Calculated properties

(11-20) ordered Mg0.5Zn0.5O surface in P3m1, no. 156, 4.9-Å-thick slab
functional: DFT-PBE
γ_surf: 1.14 J/m2

Ga3Al3As5Sb in P3m1, neutral Al interstitial, 36-atom cell
functional: PBE0
calculated energy of the lowest unoccupied state relative to the highest occupied state: 0.000 eV